crystal  space group  method  remark  result
orthorhombic CuNiY  Pmma, #51  r2SCAN  -  reflectivity (450 nm) 55 %; reflectivity (550 nm) 59 %; reflectivity (633 nm) 60 %; reflectivity (650 nm) 60 %
hexagonal BaGa₆Ni₄  P-6m2, #187  r2SCAN  -  dNN(Ni–Ga) 2.45 Å; minimum Ni–Ni interatomic distance 2.47 Å; dNN(Ba–Ga) 3.20 Å
orthorhombic Co₂InMg₂  Immm, #71  r2SCAN  -  average net Bader charge per Mg atom 1.54 e; average net Bader charge per Co atom -1.23 e; average net Bader charge per In atom -0.62 e
Hf9Re4B  P63/mmc  r2SCAN  -  calculated fundamental gap including spin–orbit effects 0.00 eV
Sc6RuIn5  Cmmm  r2SCAN  -  lightness in the CIE L*a*b* color space 77; color coordinate a* 2; colour coordinate b* -1; C* 2
orthorhombic Ca₂S₄Si  Pnma, #62  r2SCAN  -  energy separation between the two highest valence bands 0.00 eV
chalcopyrite CuFeS₂  -  r2SCAN  -  valence-band separation Ev1 − Ev2 within the VBM spin channel 0.01 eV
hexagonal TeTi  P6₃/mmc, #194  r2SCAN  -  mean Ti spin moment together with the spin it induces in its surroundings 1.56 μ_B
orthorhombic ordered Sn₀.₅Ge₀.₅O₂  Cmmm, #65  r2SCAN  -  germanium 4p occupation number per atom 1.0; band center ε_4p − E_VBM of occupied Ge states -4.80 eV; oxygen 2p occupation number per atom 5.0; band center ε_2p − E_VBM of occupied O states -2.93 eV
hexagonal GeN₂PV₄  P-6m2, #187  r2SCAN  -  V/N 11 Å³ per atom
tetragonal Ca₅GaMg₂Zn₂  P4/mbm, #127  r2SCAN  -  dNN(Ca–Zn) 2.98 Å; dNN(Mg–Zn) 3.00 Å; dNN(Ca–Ga) 3.12 Å
Zr6Ir5Pd  P2/m  r2SCAN  -  ⟨V_Bader⟩(Zr) 12.9 Å³; ⟨V_Bader⟩(Ir) 23.5 Å³; ⟨V_Bader⟩(Pd) 19.8 Å³
orthorhombic Hf₂Zn₃Zr₃  Immm, #71  r2SCAN  -  average net Bader charge per Hf atom 0.15 e; average net Bader charge per Zr atom 1.04 e; average net Bader charge per Zn atom -1.14 e
hexagonal Fe₅Zr  P6/mmm, #191  r2SCAN  -  ⟨V_Bader⟩(Zr) 14.7 Å³; ⟨V_Bader⟩(Fe) 13.7 Å³
orthorhombic NbO₈Sr₄V  Cmmm, #65  r²SCAN+U  -  ΔHf -3.2 eV/atom
trigonal Ba₃Be₂O₆Sr  P-3m1, #164  r2SCAN  -  ΔHf -2.8 eV/atom
hexagonal C₂SSiZr₄  P-6m2, #187  r2SCAN  -  V/N 16 Å³ per atom
KMoO(PO4)Cl  P4/nmm  r²SCAN+U  -  V/N 17 Å³ per atom
monoclinic Co₂Ir₃Rh₅  C2/m, #12  r2SCAN  -  ΔHf 0.0 eV/atom
MgHgZn2S4  I-42m  r2SCAN  -  elastic shear modulus 24.8 GPa; elastic modulus (E) 66.3 GPa; Poisson's ratio 0.34; calculated density 4.61 g/cm3; inverse volume compressibility 67.9 GPa; A^U 0.96
monoclinic CoO₆Pr₂Pt  P2₁/c, #14  r²SCAN+U  -  AFM transition temperature TN with 4f local moments omitted 7.5 K; TMF (4f moments excluded) 11 K; paramagnetic Curie temperature θp with 4f moments omitted -2.5 K; magnon bandwidth 2.7 meV; highest magnon speed 1.2 km s⁻¹; minimum spin-wave velocity 0.40 km s⁻¹
monoclinic AsLa₃O₃  C2/m, #12  r²SCAN + spin-orbit coupling  -  Eg (r2SCAN+SOC) 1.31 eV
rhombohedral BiNi₂Te₂  R-3m, #166  r²SCAN+rVV10  -  Vzz at the Bi nucleus 21.1 ×10²¹ V/m²; asymmetry parameter of the electric field gradient at Bi 0.00; magnitude of e²qQ/h at the Bi site 215 MHz; highest Bi NQR frequency 35.8 MHz; Vzz at the Ni nucleus 0.55 ×10²¹ V/m²; asymmetry parameter of the electric field gradient at Ni 0.00
YNiCu3  Cmcm  r2SCAN  -  real part of the dielectric function at 633 nm -5.4; imaginary relative permittivity (2nk) at 633 nm 17
orthorhombic Ge₃HoNi  Cmmm, #65  r2SCAN  -  real part of the dielectric function at 633 nm 1.7; imaginary relative permittivity (2nk) at 633 nm 23
monoclinic Cr₂K₂MnTe₆  C2/m, #12  r²SCAN+rVV10  -  net magnetic moment μ 0.8 μ_B/atom
monoclinic F₇LaSn  P2₁/c, #14  r2SCAN  -  average net Bader charge per La atom 2.44 e; average net Bader charge per Sn atom 2.87 e; average net Bader charge per F atom -0.76 e
monoclinic Li₃NaPa₂Se₆  C2/m, #12  r2SCAN  -  net magnetic moment μ 0.0 μ_B/atom
tetragonal AsHPuRh  P4/nmm, #129  r2SCAN  -  ΔHf -0.9 eV/atom
orthorhombic Ca₂IrRhZn  Imm2, #44  r2SCAN  metallic, and in good metals electrons carry most of the heat  B/G 2.45; compressional wave velocity 4.31 km s⁻¹; transverse speed of sound 2.22 km s⁻¹; Debye velocity 2.48 km s⁻¹; Debye temperature 271 K; minimum lattice thermal conductivity 0.65 W/m-K
C6H3ClF5N  P-1  r²SCAN+rVV10  -  E_above_hull 255 meV/atom; crystal binding energy relative to isolated atoms 4.73 eV/atom; calculated density 1.91 g/cm3
monoclinic Cl₈Cu₂Mg₃  C2/m, #12  r²SCAN+rVV10 shifted to the HSE06 gap  -  static refractive index n(0) 1.78; electronic part of the relative permittivity (εel) 3.15; index of refraction n for 589 nm light 1.80; optical birefringence (λ → ∞) 0.032; 589 nm birefringence 0.031; Abbe number 43